DFT results

PBEsol predicts that Zr2S (Cmcm, #63) has an average DOS within approximately ±0.4 eV of the Fermi level of 0.604 states/eV per atom. rVV10 gives WNb3Se4Te4 (P3m1) an average DOS within approximately ±0.4 eV of the Fermi level of 0.685 states/eV per atom, a Voigt–Reuss–Hill shear modulus of 16.18 GPa, a Hill Young's modulus EH of 42.88 GPa, an elastic stiffness constant C11 of 89.39 GPa, an elastic stiffness constant C12 of 51.58 GPa and an elastic stiffness constant C13 of 15.47 GPa. r2SCAN+D3(BJ) gives AgC2Se2O6F6 (P-1, #2) an average DOS within approximately ±0.4 eV of the Fermi level of 0.155 states/eV per atom and a highest phonon frequency at q = 0 for the cell used in the calculation of 1191 cm-1. HSE06 gives Nb5Co (P4/mmm) an average DOS within approximately ±0.4 eV of the Fermi level of 0.806 states/eV per atom. WC gives Ag6TeSe6 (R-3m, #166) an average DOS within approximately ±0.4 eV of the Fermi level of 0.463 states/eV per atom. r2SCAN-L gives AgBaS2 (P4/mmm, #123) an average DOS within approximately ±0.4 eV of the Fermi level of 0.408 states/eV per atom. optB88-vdW predicts that MgCdMn4Te6 (P3m1) (on the lattice of MgCdZn4Te6) has an average DOS within approximately ±0.4 eV of the Fermi level of 0.528 states/eV per atom, a degree of spin polarisation around EF of -65.38 % and a largest atomic spin magnetic moment of 4.221 μB. WC predicts that SnRh2V (I4/mmm, #139) has an average DOS within approximately ±0.4 eV of the Fermi level of 0.863 states/eV per atom, a degree of spin polarisation around EF of 55.87 % and a largest atomic spin magnetic moment of 1.204 μB. PBEsol gives VTiZr4N6 (P3m1, #156) an average DOS within approximately ±0.4 eV of the Fermi level of 0.443 states/eV per atom, a Voigt–Reuss–Hill shear modulus of 160.3 GPa, a Hill Young's modulus EH of 403.4 GPa, an elastic stiffness constant C11 of 470.8 GPa, an elastic stiffness constant C12 of 161.6 GPa and an elastic stiffness constant C13 of 196.6 GPa. r2SCAN+rVV10 gives Ca2ZnNiRu (Cm) an average DOS within approximately ±0.4 eV of the Fermi level of 0.479 states/eV per atom, a degree of spin polarisation around EF of -9.21 %, a largest atomic spin magnetic moment of 0.625 μB and a mixing energy relative to Ca2ZnNi2 and Ca2ZnRu2 in the Immm structure of 31.17 meV atom⁻¹. SOGGA predicts that CuGe2Sb2As (Cm) has an average DOS within approximately ±0.4 eV of the Fermi level of 0.150 states/eV per atom and a mixing energy relative to CuGe2As3 and CuGe2Sb3 in the Imm2 structure of -7.320 meV atom⁻¹. LDA predicts that PbGe2 (Cm, #8) has an average DOS within approximately ±0.4 eV of the Fermi level of 0.141 states/eV per atom.